DFT-r2SCAN gives Zn4GaAl5Se12 (P1) a total magnetic moment per atom of 0.0 μB/atom.
r2SCAN+rVV10 gives the (103) surface of NaSr4GaAs2Te3 (C2/c) a surface energy per unit area of 0.4 J/m2.
DFT-r2SCAN predicts that the (111) facet of RhCdSn (F-43m) has a meta-GGA (r2SCAN) adsorption energy for *H of -0.31 eV, a meta-GGA (r2SCAN) adsorption energy for *S of -0.80 eV and a difference in adsorption energies (H minus S) at the r²SCAN level of 0.50 eV.
DFT-r2SCAN predicts that interstitial H in strontium tetraborate (SrB4O7) (Pmn21) has a binding energy (BE) of one additional H atom of -3.45 eV, a volume occupied by a single inserted H atom of 6.5 Å³ and a change in total magnetic moment of the cell on adding one H atom of 1 μ_B.
derived from HSE06, and from the study of a defect (r2SCAN, against HSE06's band edges) gives interstitial H in BaSi3O7 (P21) a formation energy of H⁺ with the Fermi level at the H donor level of 1.87 eV.
DFT-r2SCAN predicts that PdInSn (Cmce) has a volumetric mass density of 8.86 g cm⁻³, an E_hull (compound itself excluded from the hull) of 21 meV/atom, an E_coh per atom of 3.65 eV atom⁻¹ and a DOS at EF of 0.40 per eV per atom.
r2SCAN+U predicts that MoO(OH) (I4/m) has a total magnetic moment per atom of 0.0 μB/atom.
DFT-HSE06 predicts that K2Ba3F8 (P-3m1) has a calculated Eg^dir of 7.68 eV.